Computed values

crystal	space group	system	method	average nearest-neighbor distance ⟨dNN⟩ [Å]	z_max − z_min of the slab's atomic positions [Å]	shortest nearest-neighbor distance [Å]
(11-20)-oriented dicesium oxide surface	R-3m, no. 166	10.6 Å film	PBE	2.720	8.874	2.600